{"compound": "free-standing (110)-oriented film of polar orthorhombic HfO2 (Pmn21, 5 cation layers thick)", "system": "indexed using lattice constants 3.4 × 5.1 × 3.8 Å, uncoated, variable-cell relaxation in plane, as-cut area basis", "method": "LDA on r2SCAN+rVV10 geometries", "remark": "not checked against measurements; the film left that phase as it relaxed, and what it became depends on the search", "surface excess energy per unit area relative to the parent crystal, averaged over both sides [J/m^2]": 1.217, "E_rel (reference: bulk monoclinic P21/c) [meV per cation]": 455.3, "vacuum-level difference ΔE_vac between the two sides (absolute value) [eV]": 0.00}
{"compound": "a free-standing (001) film of 6 cation layers cut from polar orthorhombic (Pca21) Hf0.5Zr0.5O2", "system": "polar axis c, Hf and Zr in alternate planes, with 2 HCl taken up on each face per 26 Å² cell, faces named by its polarization as cut", "method": "LDA on r2SCAN+rVV10 geometries", "remark": "not checked against measurements; the film left that phase as it relaxed, and what it became depends on the search", "surface excess energy per unit area relative to the parent crystal and gaseous HCl at 0 K, averaged over both sides [J/m^2]": -0.471, "ΔE vs. bulk m-phase (P21/c) and free HCl at 0 K [meV per cation]": -85.7}
{"compound": "unsupported 2-cation-layer ZrO2 (001) slab cleaved from the tetragonal P42/nmc phase", "system": "Miller indices refer to a 3.6 × 3.6 × 5.2 Å cell, 2 O per 26 Å² cell on each surface replaced by 2 F each", "method": "HSE06 on r2SCAN+rVV10 geometries", "remark": "not checked against measurements; the film left that phase as it relaxed, and what it became depends on the search", "surface excess energy per unit area, averaged over the top and bottom surfaces and referenced to the crystal and free HF and H2O at 0 K [J/m^2]": -1.326, "E − E_ref (ref.: bulk monoclinic P21/c with isolated HF and H2O at 0 K) [meV per cation]": -973.7, "reaction energy ΔEr of the pristine film with HF, releasing H2O, per O replaced by 2 F (negative if favourable) [eV]": -2.008, "vacuum-level difference ΔE_vac between the two sides (absolute value) [eV]": 0.00}